compound & symmetry & system & method & remark & total spin magnetic moment of the cell [μ_B] & max. atomic spin moment m$_s$ [μ_B] \\
\hline
monoclinic HfS$_3$ & P2$_1$/m, monoclinic & iridium at the hafnium position, 25% Ir doping & mBEEF & - & 1 & 0.416 \\
monoclinic SnHfS$_2$Se$_2$ & C2/m, monoclinic & antimony at the tin position (next to 4 S and 2 Se), 1 of 4 replaced & LDA & doubtful & 0.470 & 0.072 \\
VPtSe4 & - & W(V) defect in a sheet, 1/6 substitution & WC & - & 4.924 & 1.303 \\
monoclinic NbTiAlO$_6$ & Cc, monoclinic & cadmium at the aluminum position, 1 of 4 replaced & BEEF-vdW & - & 0.999 & 0.621 \\
triclinic H$_4$MnPO$_5$F & P$\bar{1}$, triclinic & neutral vacant oxygen site (site 5 of 5), 24-site supercell & TASK & - & 10 & 4.676 \\
tetragonal ordered In$_{0.5}$Al$_{0.5}$P & P$\bar{4}$m2, tetragonal & lead at the indium position, 12.5% Pb doping & PBEsol & doubtful: the moment doesn't fit the electron count, so bands are partly filled on this k-mesh & 0.874 & 0.101 \\
trigonal VMo$_2$Se$_2$Te$_4$ & P3m1, trigonal & neutral selenium on the tellurium site (site 1 of 4), 36-site supercell & LDA & doubtful: the moment doesn't fit the electron count, so bands are partly filled on this k-mesh & 2.929 & 0.739 \\
HP3-SiS$_2$ & - & iron at the silicon position, 6.25% Fe doping & WC & - & 4 & 3.047 \\